Relaxed structures from a DFT study of Hf (P63/mmc); in shear on (10-10) along [-12-10]

They can include metastable forms, forms that only their symmetry keeps from distorting, and reference structures, such as a clean host or a free molecule. Many lattices were held, and may come from another functional.

The crystal (Hf), relaxed in r2SCAN with its shear strain held at 1.4% and its other strains free:
{"group": "P2_1/m", "cell": {"a": 3.175, "b": 5.036, "c": 3.194, "beta": 119.39}, "sites": [["Hf", "2e", 0.3332, 0.75, 0.1695]]}

The crystal (Hf), relaxed in r2SCAN with its shear strain held at 3.5% and its other strains free:
{"group": "P2_1/m", "cell": {"a": 3.15, "b": 5.033, "c": 3.193, "beta": 118.43}, "sites": [["Hf", "2e", 0.3329, 0.75, 0.1737]]}

The crystal (Hf), relaxed in r2SCAN with its shear strain held at 7% and its other strains free:
{"group": "P2_1/m", "cell": {"a": 3.116, "b": 5.019, "c": 3.188, "beta": 116.71}, "sites": [["Hf", "2e", 0.3306, 0.75, 0.1797]]}

The crystal (Hf), relaxed in r2SCAN with its shear strain held at 10.5% and its other strains free:
{"group": "P2_1/m", "cell": {"a": 3.096, "b": 4.991, "c": 3.178, "beta": 114.8}, "sites": [["Hf", "2e", 0.3252, 0.75, 0.184]]}

The crystal (Hf), relaxed in r2SCAN with its shear strain held at 14% and its other strains free:
{"group": "P2_1/m", "cell": {"a": 3.103, "b": 4.91, "c": 3.169, "beta": 112.7}, "sites": [["Hf", "2e", 0.318, 0.75, 0.1869]]}

The crystal (Hf), relaxed in r2SCAN with its shear strain held at 8.75% and its other strains free:
{"group": "P2_1/m", "cell": {"a": 3.104, "b": 5.008, "c": 3.183, "beta": 115.77}, "sites": [["Hf", "2e", 0.3282, 0.75, 0.1819]]}

The crystal (Hf), relaxed in r2SCAN with its shear strain held at 12.25% and its other strains free:
{"group": "P2_1/m", "cell": {"a": 3.095, "b": 4.958, "c": 3.173, "beta": 113.77}, "sites": [["Hf", "2e", 0.3217, 0.75, 0.1857]]}

The crystal (Hf), relaxed in r2SCAN with its shear strain held at 11.16% and its other strains free:
{"group": "P2_1/m", "cell": {"a": 3.095, "b": 4.979, "c": 3.176, "beta": 114.41}, "sites": [["Hf", "2e", 0.176, 0.25, 0.8154]]}

The crystal (Hf), relaxed in PBEsol with its shear strain held at 1.4% and its other strains free:
{"group": "P2_1/m", "cell": {"a": 3.14, "b": 4.994, "c": 3.159, "beta": 119.39}, "sites": [["Hf", "2e", 0.3332, 0.75, 0.1692]]}

The crystal (Hf), relaxed in PBEsol with its shear strain held at 3.5% and its other strains free:
{"group": "P2_1/m", "cell": {"a": 3.115, "b": 4.99, "c": 3.157, "beta": 118.43}, "sites": [["Hf", "2e", 0.3329, 0.75, 0.173]]}

The crystal (Hf), relaxed in PBEsol with its shear strain held at 7% and its other strains free:
{"group": "P2_1/m", "cell": {"a": 3.084, "b": 4.973, "c": 3.15, "beta": 116.66}, "sites": [["Hf", "2e", 0.1704, 0.25, 0.8217]]}

The crystal (Hf), relaxed in PBEsol with its shear strain held at 10.5% and its other strains free:
{"group": "P2_1/m", "cell": {"a": 3.075, "b": 4.919, "c": 3.142, "beta": 114.67}, "sites": [["Hf", "2e", 0.3238, 0.75, 0.1817]]}

The crystal (Hf), relaxed in PBEsol with its shear strain held at 8.75% and its other strains free:
{"group": "P2_1/m", "cell": {"a": 3.075, "b": 4.954, "c": 3.146, "beta": 115.7}, "sites": [["Hf", "2e", 0.3271, 0.75, 0.6803]]}

The crystal (Hf), relaxed in PBEsol with its shear strain held at 14% and its other strains free:
{"group": "P2_1/m", "cell": {"a": 3.081, "b": 4.842, "c": 3.131, "beta": 112.58}, "sites": [["Hf", "2e", 0.1824, 0.25, 0.8149]]}

The crystal (Hf), relaxed in PBEsol with its shear strain held at 9.35% and its other strains free:
{"group": "P2_1/m", "cell": {"a": 3.074, "b": 4.944, "c": 3.144, "beta": 115.35}, "sites": [["Hf", "2e", 0.174, 0.25, 0.8192]]}

The crystal (Hf), relaxed in RPBE with its shear strain held at 1.4% and its other strains free:
{"group": "P2_1/m", "cell": {"a": 3.212, "b": 5.105, "c": 3.231, "beta": 119.39}, "sites": [["Hf", "2e", 0.1668, 0.25, 0.8309]]}

The crystal (Hf), relaxed in RPBE with its shear strain held at 3.5% and its other strains free:
{"group": "P2_1/m", "cell": {"a": 3.186, "b": 5.102, "c": 3.229, "beta": 118.43}, "sites": [["Hf", "2e", 0.1671, 0.25, 0.827]]}

The crystal (Hf), relaxed in RPBE with its shear strain held at 7% and its other strains free:
{"group": "P2_1/m", "cell": {"a": 3.154, "b": 5.086, "c": 3.224, "beta": 116.68}, "sites": [["Hf", "2e", 0.1698, 0.25, 0.8218]]}

The crystal (Hf), relaxed in RPBE with its shear strain held at 14% and its other strains free:
{"group": "P2_1/m", "cell": {"a": 3.145, "b": 4.969, "c": 3.206, "beta": 112.65}, "sites": [["Hf", "2e", 0.1818, 0.25, 0.8147]]}

The crystal (Hf), relaxed in RPBE with its shear strain held at 8.75% and its other strains free:
{"group": "P2_1/m", "cell": {"a": 3.143, "b": 5.073, "c": 3.218, "beta": 115.73}, "sites": [["Hf", "2e", 0.1723, 0.25, 0.8197]]}

The crystal (Hf), relaxed in RPBE with its shear strain held at 12.25% and its other strains free:
{"group": "P2_1/m", "cell": {"a": 3.139, "b": 5.012, "c": 3.209, "beta": 113.7}, "sites": [["Hf", "2e", 0.1785, 0.25, 0.8162]]}

The crystal (Hf), relaxed in RPBE with its shear strain held at 11.37% and its other strains free:
{"group": "P2_1/m", "cell": {"a": 3.138, "b": 5.032, "c": 3.211, "beta": 114.22}, "sites": [["Hf", "2e", 0.1768, 0.25, 0.817]]}

The crystal (Hf), relaxed in RPBE with its shear strain held at 10.5% and its other strains free:
{"group": "P2_1/m", "cell": {"a": 3.137, "b": 5.049, "c": 3.213, "beta": 114.74}, "sites": [["Hf", "2e", 0.1752, 0.25, 0.8178]]}
